DFT results

When an Y substitutional on Ga in rhombohedral ZnInGaO4 (space group #160) (ordered host, 1×10²⁰ defects per cm³ in charge state 0) is calculated with r2SCAN + T-matrix and Boltzmann transport (remark: this method missed its lab check; the real, disordered material conducts heat much less well), the average inverse phonon lifetime due to defects at 1.5 THz is 0.69 ns⁻¹ and the average inverse phonon lifetime due to defects at 2 THz is 5.5 ns⁻¹.